An In atom (bonded to 5 O at 2.07 to 2.42 Å) in amorphous indium-zinc oxide (1:1 In:Zn) (quenched, defect-free, sample ID 7) was studied in HSE06 on r2SCAN geometries (remark: such values missed their lab check, which had only other elements; a learned potential made the glass), where its ¹¹⁵In nuclear quadrupole coupling constant (C_Q) equals -192 MHz.
An In atom (bonded to 6 O; 3.35 Å from the defect) at an O vacancy holding two H (charge 0; as two H on metals; the missing O was bonded to 3 In; nearest metals In at 2.0 Å, In at 2.3 Å, In at 2.5 Å, Zn at 2.9 Å and In at 3.4 Å) in amorphous indium-zinc oxide (5:1 In:Zn) was studied in LAK on r2SCAN geometries (remark: such values missed their lab check, which had only other elements; a learned potential made the glass), where its ¹¹⁵In nuclear quadrupole coupling constant (C_Q) equals -157 MHz.
An In atom (bonded to 4 O and 1 H; to 5 O without the defect; 1.77 Å from the defect) at an O vacancy holding one H (charge -1; as H on metal; the missing O was bonded to 2 In and 2 Zn; nearest metals Zn at 1.7 Å, In at 1.9 Å, Zn at 2.2 Å, In at 2.4 Å and Zn at 3.3 Å) in a-In–Ga–Zn–O with cation ratio In:Ga:Zn = 3:1:1 was studied in LAK on r2SCAN geometries (remark: such values missed their lab check, which had only other elements; a learned potential made the glass; it may ionize in a larger cell; metals trap two of the electrons, and in HSE06 such forms are almost never as stable as charge +1), where its ¹¹⁵In nuclear quadrupole coupling constant (C_Q) equals 217 MHz.
Within DFT (r2SCAN), an In atom (bonded to 6 O at 2.12 to 2.30 Å) (the lower in coupling of 2 such) in a-In–Ga–Zn–O with cation ratio In:Ga:Zn = 2:1:3 (quenched, defect-free, sample ID 3) (remark: such values missed their lab check, which had only other elements; a learned potential made the glass) is found to have a ¹¹⁵In nuclear quadrupole coupling constant (C_Q) of 168 MHz and an EFG asymmetry parameter η of 0.50.
An In atom (bonded to 5 O; 3.94 Å from the defect) at an O vacancy (charge +2; the missing O was bonded to 1 In, 2 Ga and 1 Zn; nearest metals In at 2.3 Å, Ga at 2.3 Å, Ga at 2.4 Å, Zn at 2.9 Å and Ga at 3.0 Å) in a-In–Ga–Zn–O with cation ratio In:Ga:Zn = 3:2:1 was studied in HSE06 on r2SCAN geometries (remark: such values missed their lab check, which had only other elements; a learned potential made the glass), where its ¹¹⁵In nuclear quadrupole coupling constant (C_Q) equals -342 MHz.
Within LAK on r2SCAN geometries, an In atom (bonded to 5 O; 3.01 Å from the defect) at an O vacancy holding one H (charge -1; as H on metal; the missing O was bonded to 3 In and 1 Ga; nearest metals In at 1.8 Å, Ga at 1.9 Å, In at 2.4 Å, In at 2.8 Å and In at 3.4 Å) in amorphous In-Ga-Zn oxide (In:Ga:Zn = 10:1:1) (remark: such values missed their lab check, which had only other elements; a learned potential made the glass; it may ionize in a larger cell; metals trap two of the electrons, and in HSE06 such forms are almost never as stable as charge +1) is found to have a ¹¹⁵In nuclear quadrupole coupling constant (C_Q) of -162 MHz.
An In atom (neighbours O at 2.07, 2.13, 2.14, 2.16 and 2.26 Å; nearest metal Zn at 3.09 Å; 3.61 Å from the defect) at interstitial H (charge +1; as a hydroxyl; nearest metals In at 2.5 Å, In at 2.6 Å, Zn at 2.6 Å, In at 2.7 Å and Zn at 2.7 Å) in a-In–Ga–Zn–O with cation ratio In:Ga:Zn = 5:1:3 was studied in DFT (r2SCAN) (remark: such values missed their lab check, which had only other elements; a learned potential made the glass), where its ¹¹⁵In nuclear quadrupole coupling constant (C_Q) equals 270 MHz and its EFG asymmetry parameter η equals 0.78.
Within DFT (r2SCAN), an In atom (bonded to 5 O; 3.38 Å from the defect) at an O vacancy (charge +2; the missing O was bonded to 1 In and 2 Ga; nearest metals Ga at 2.4 Å, In at 2.5 Å, Ga at 3.4 Å, In at 3.4 Å and Ga at 3.4 Å) in a-In–Ga–Zn–O with cation ratio In:Ga:Zn = 2:3:1 (remark: such values missed their lab check, which had only other elements; a learned potential made the glass; includes a lasting rearrangement of the glass; the sign means little, as η is near 1) is found to have a ¹¹⁵In nuclear quadrupole coupling constant (C_Q) of -220 MHz and an EFG asymmetry parameter η of 0.92.
Within LAK on r2SCAN geometries, an In atom (bonded to 6 O; 2.53 Å from the defect) at interstitial H (charge -1; as a hydroxyl; nearest metals In at 2.5 Å, In at 2.6 Å, In at 2.8 Å, In at 2.9 Å and In at 3.3 Å) in amorphous indium-zinc oxide (1:2 In:Zn) (remark: such values missed their lab check, which had only other elements; a learned potential made the glass; metals trap two of the electrons, and in HSE06 such forms are almost never as stable as charge +1; includes a lasting rearrangement of the glass) is found to have a ¹¹⁵In nuclear quadrupole coupling constant (C_Q) of 228 MHz.
An In atom (bonded to 5 O at 2.07 to 2.21 Å) in amorphous indium-gallium oxide (1:2 In:Ga) (quenched, defect-free, sample ID 8) was studied in DFT (r2SCAN) (remark: such values missed their lab check, which had only other elements; a learned potential made the glass; the sign means little, as η is near 1), where its ¹¹⁵In nuclear quadrupole coupling constant (C_Q) equals -187 MHz and its EFG asymmetry parameter η equals 0.95.
Within DFT (r2SCAN), an In atom (bonded to 5 O; to 6 O without the defect; 3.38 Å from the defect) at interstitial H (charge -1; as a hydroxyl; nearest metals In at 2.3 Å, In at 2.4 Å, In at 2.7 Å, In at 2.9 Å and In at 2.9 Å) in amorphous In-Ga oxide (In:Ga = 3:1) (remark: such values missed their lab check, which had only other elements; a learned potential made the glass; metals trap two of the electrons, and in HSE06 such forms are almost never as stable as charge +1) is found to have a ¹¹⁵In nuclear quadrupole coupling constant (C_Q) of 187 MHz and an EFG asymmetry parameter η of 0.55.
An In atom (bonded to 5 O and 1 H; to 5 O without the defect; 2.06 Å from the defect) at interstitial H (charge -1; as H on metal; nearest metals In at 2.0 Å, In at 2.1 Å, In at 2.8 Å, In at 3.0 Å and Zn at 3.0 Å) in amorphous indium-zinc oxide (2:1 In:Zn) was studied in LAK on r2SCAN geometries (remark: such values missed their lab check, which had only other elements; a learned potential made the glass; usually not the lowest form at this charge; includes a lasting rearrangement of the glass), where its ¹¹⁵In nuclear quadrupole coupling constant (C_Q) equals 144 MHz.
An In atom (bonded to 6 O; 2.68 Å from the defect) at interstitial H (charge -1; as a hydroxyl; nearest metals In at 2.6 Å, In at 2.7 Å, In at 2.7 Å, In at 2.9 Å and In at 3.5 Å) in am-In$_2$O$_3$ was studied in DFT (r2SCAN) (remark: such values missed their lab check, which had only other elements; a learned potential made the glass; it may ionize in a larger cell; metals trap two of the electrons, and in HSE06 such forms are almost never as stable as charge +1; includes a lasting rearrangement of the glass), where its ¹¹⁵In nuclear quadrupole coupling constant (C_Q) equals 242 MHz and its EFG asymmetry parameter η equals 0.89.
An In atom (bonded to 6 O; 2.64 Å from the defect) at interstitial H (charge +1; as a hydroxyl; nearest metals Zn at 2.5 Å, In at 2.6 Å, In at 2.7 Å, Zn at 2.9 Å and In at 3.1 Å) in amorphous In-Ga-Zn oxide (In:Ga:Zn = 2:1:2) was studied in DFT (r2SCAN) (remark: such values missed their lab check, which had only other elements; a learned potential made the glass), where its ¹¹⁵In nuclear quadrupole coupling constant (C_Q) equals 92 MHz and its EFG asymmetry parameter η equals 0.76.
Within LAK on r2SCAN geometries, an In atom (bonded to 5 O; 2.47 Å from the defect) at an O vacancy (charge +2; the missing O was bonded to 2 In and 1 Ga; nearest metals Ga at 2.3 Å, In at 2.5 Å, Zn at 2.6 Å, In at 2.9 Å and Zn at 3.2 Å) in non-crystalline InGaZnO$_4$ formed by cooling at 3 kelvin per picosecond (remark: such values missed their lab check, which had only other elements; a learned potential made the glass; includes a lasting rearrangement of the glass) is found to have a ¹¹⁵In nuclear quadrupole coupling constant (C_Q) of 157 MHz.
Within LAK on r2SCAN geometries, an In atom (with a share of the trapped electrons; neighbours O at 2.06, 2.13, 2.25 and 2.27 Å; nearest metal Zn at 3.18 Å; 1.96 Å from the defect) at an O vacancy with one H 3.2 Å away (charge -1; as H on metal; the missing O was bonded to 1 In, 1 Ga and 1 Zn; the metals nearest to the vacant site are In at 1.7 Å, In at 2.0 Å, In at 2.3 Å, Zn at 2.3 Å and Zn at 3.7 Å) in a-In–Ga–Zn–O with cation ratio In:Ga:Zn = 5:1:6 (remark: such values missed their lab check, which had only other elements; a learned potential made the glass; the structure isn't a minimum in HSE06; metals trap two of the electrons, and in HSE06 such forms are almost never as stable as charge +1) is found to have a ¹¹⁵In nuclear quadrupole coupling constant (C_Q) of 249 MHz and an EFG asymmetry parameter η of 0.61.
Within DFT (r2SCAN), an In atom (bonded to 5 O and 1 H; to 6 O without the defect; 1.87 Å from the defect) at interstitial H (charge -1; as H on metal; nearest metals Ga at 1.8 Å, In at 1.9 Å, Ga at 2.2 Å, Ga at 3.2 Å and Ga at 3.3 Å) in a-In–Ga–Zn–O with cation ratio In:Ga:Zn = 1:4:1 (remark: such values missed their lab check, which had only other elements; a learned potential made the glass; usually not the lowest form at this charge; includes a lasting rearrangement of the glass) is found to have a ¹¹⁵In nuclear quadrupole coupling constant (C_Q) of -161 MHz and an EFG asymmetry parameter η of 0.71.
An In atom (bonded to 5 O; 3.73 Å from the defect) at an O vacancy holding one H (charge -1; as H on metal; the missing O was bonded to 2 In and 1 Ga; nearest metals Ga at 1.5 Å, In at 1.8 Å, In at 2.3 Å, Ga at 3.0 Å and Ga at 3.3 Å) in amorphous indium-gallium oxide (1:1 In:Ga) was studied in DFT (r2SCAN) (remark: such values missed their lab check, which had only other elements; a learned potential made the glass; it may ionize in a larger cell; metals trap two of the electrons, and in HSE06 such forms are almost never as stable as charge +1), where its ¹¹⁵In nuclear quadrupole coupling constant (C_Q) equals 233 MHz and its EFG asymmetry parameter η equals 0.62.
An In atom (bonded to 5 O; to 6 O without the defect; 3.67 Å from the defect) at an O vacancy holding one H (charge -1; as H on metal; the missing O was bonded to 2 In and 2 Ga; nearest metals In at 1.9 Å, Ga at 2.1 Å, In at 2.2 Å, Ga at 2.3 Å and Ga at 3.4 Å) in amorphous In-Ga oxide (In:Ga = 2:1) was studied in DFT (r2SCAN) (remark: such values missed their lab check, which had only other elements; a learned potential made the glass; it may ionize in a larger cell; metals trap two of the electrons, and in HSE06 such forms are almost never as stable as charge +1; includes a lasting rearrangement of the glass), where its ¹¹⁵In nuclear quadrupole coupling constant (C_Q) equals 306 MHz and its EFG asymmetry parameter η equals 0.75.
An In atom (bonded to 5 O; 3.56 Å from the defect) at an O vacancy (charge 0; the missing O was bonded to 4 Zn; nearest metals Zn at 1.6 Å, Zn at 1.9 Å, Zn at 1.9 Å, Zn at 3.0 Å and In at 3.6 Å) in a-In–Ga–Zn–O with cation ratio In:Ga:Zn = 1:1:4 was studied in LAK on r2SCAN geometries (remark: such values missed their lab check, which had only other elements; a learned potential made the glass), where its ¹¹⁵In nuclear quadrupole coupling constant (C_Q) equals 173 MHz.
Within HSE06 on r2SCAN geometries, an In atom (bonded to 5 O; 3.45 Å from the defect) at an O vacancy (charge 0; the missing O was bonded to 3 Ga; nearest metals Ga at 1.5 Å, Ga at 1.6 Å, Ga at 2.3 Å, In at 3.5 Å and Ga at 3.7 Å) in amorphous In-Ga oxide (In:Ga = 1:5) (remark: such values missed their lab check, which had only other elements; a learned potential made the glass) is found to have a ¹¹⁵In nuclear quadrupole coupling constant (C_Q) of 245 MHz.
An In atom (neighbours O at 2.17, 2.19, 2.20, 2.24 and 2.26 Å; H at 1.87 Å; nearest metal Ga at 3.15 Å; 1.87 Å from the defect) at an O vacancy with one H 2.2 Å away (charge -1; as H on metal; the missing O was bonded to 1 In and 2 Ga; the metals nearest to the vacant site are Ga at 1.0 Å, Ga at 1.8 Å, In at 2.7 Å, In at 3.0 Å and Zn at 3.4 Å) in a-In–Ga–Zn–O with cation ratio In:Ga:Zn = 2:1:1 was studied in LAK on r2SCAN geometries (remark: such values missed their lab check, which had only other elements; a learned potential made the glass; metals trap two of the electrons, and in HSE06 such forms are almost never as stable as charge +1), where its ¹¹⁵In nuclear quadrupole coupling constant (C_Q) equals -165 MHz and its EFG asymmetry parameter η equals 0.31.
An In atom (with a share of the trapped electrons; neighbours O at 2.14, 2.25, 2.35, 2.54 and 2.54 Å; nearest metal Ga at 2.70 Å; 3.58 Å from the defect) at interstitial H (charge -1; as a hydroxyl; nearest metals Zn at 2.5 Å, Zn at 2.5 Å, Ga at 2.6 Å, Ga at 2.6 Å and Ga at 2.9 Å) in amorphous In-Ga-Zn oxide (In:Ga:Zn = 1:2:1) was studied in HSE06 on r2SCAN geometries (remark: such values missed their lab check, which had only other elements; a learned potential made the glass; metals trap two of the electrons, and in HSE06 such forms are almost never as stable as charge +1; includes a lasting rearrangement of the glass), where its ¹¹⁵In nuclear quadrupole coupling constant (C_Q) equals -484 MHz and its EFG asymmetry parameter η equals 0.15.